First-principles data

Crystal & Space group & Case & Theory & Result \\
\hline
PtCo4Ir2 & C2 & - & r²SCAN & density of states N(E) averaged over approximately E_F ± 0.4 eV 0.970 states/eV per atom; DOS spin polarization near E_F -47.59 %; largest local spin magnetic moment μ_spin 2.172 Bohr magnetons \\
Al3Ru8Ti5 & P2/m & neutral V_Ti (next to 8 Ru), periodic cell with 32 atoms & r²SCAN & density of states N(E) averaged over approximately E_F ± 0.4 eV 0.630 states/eV per atom \\
AlTi3Rh12 & Fmm2 & - & PBEsol & density of states N(E) averaged over approximately E_F ± 0.4 eV 0.988 states/eV per atom; formation energy referenced to the Pmmn phases of Rh3Al and Rh3Ti 4.265 meV per atom \\
Hf2Zr3Ti5Zn10 & I4mm & - & r²SCAN & density of states N(E) averaged over approximately E_F ± 0.4 eV 0.555 states/eV per atom; formation energy referenced to the P4/mmm phases of HfZr4Zn5 and HfTi4Zn5 10.22 meV per atom \\
Ni7Zr4Ge6 & Im-3m & neutral Zr_Ni (4-fold site), periodic cell with 34 atoms & r²SCAN & density of states N(E) averaged over approximately E_F ± 0.4 eV 0.708 states/eV per atom \\
Zr2NbRh & P4/mmm & - & HSE06 & density of states N(E) averaged over approximately E_F ± 0.4 eV 0.764 states/eV per atom \\
InBi & Cmce & - & HSE06 & density of states N(E) averaged over approximately E_F ± 0.4 eV 0.502 states/eV per atom \\
W3NbS5Se3 & P3m1 & neutral V_S (site 2 of 5), periodic cell with 36 atoms & LDA & density of states N(E) averaged over approximately E_F ± 0.4 eV 0.251 states/eV per atom \\